Simulation summary

compound  case  method  remark  charge transition level ε(0/-1) relative to the VBM at +2% biaxial strain in the (001) plane, most favorable defect orientation [eV]
gallium antimonide  Ga_{Sb} center, energetically preferred configuration in each charge state  HSE  the spin is unsure; a charge isn't stable at this strain; not checked against measurements  -0.072